Calculated properties

According to DFT (PBE), TiHfSrBaO6 (space group F-43m, cubic) has a volume of 13.5 Å³/atom.